PrMnGe (P4/nmm, #129), (100) facet, t$_{film}$ = 8.0 Å | PBEsol | density of states within about 0.2 eV of the Fermi level: 2.587 states/eV per atom | spin polarisation near the Fermi level: 64.65 % | largest spin moment on one atom: 2.168 μB
Cs$_{2}$SnBr$_{4}$I$_{2}$ (I4/mmm, #139) | PET-OMat-S+D3(BJ) (machine-learned potential) | energy of formation: -1.5 eV/atom
Nb3Co8Al (P3m1), neutral Nb vacancy (next to 12 Co and 4 Nb), 36-atom cell | PBEsol | density of states within about 0.4 eV of the Fermi level: 1.321 states/eV per atom | spin polarisation near the Fermi level: -12.93 % | net spin moment of the cell: 11.37 μB | largest spin moment on one atom: 0.742 μB
K$_{3}$H$_{2}$GeNO$_{3}$ (P-1, #2), In at the Ge position (In$_{\mathrm{Ge}}$), substituted fraction x = 1/4 | r2SCAN+D3(BJ) | net spin moment of the cell: 1 μB | largest spin moment on one atom: 0.481 μB
NaAuSe$_{2}$ (P2$_{1}$/c, #14) | r2SCAN | calculated widest gap near the Fermi level: 1.122 eV | calculated gap between filled and empty levels: 1.122 eV
Ca$_{4}$SnTe$_{5}$ (I4/mmm, #139), Sr at the Ca position (Sr$_{\mathrm{Ca}}$) (site 1 of 2), doped with 25% strontium | r2SCAN | lattice constant a: 4.567 Å | lattice constant c: 32.37 Å | mean distance from the doped site to its 6 nearest neighbours: 3.259 Å | change in volume per atom: 3.274 %
CaGeN (P4/nmm, #129) | HSE06 | density of states within about 0.4 eV of the Fermi level: 0.139 states/eV per atom
TaTiSi$_{2}$ (R-3m, #166), (11-20) facet, t$_{film}$ = 3.6 Å | PBEsol | calculated band gap: 0.0 eV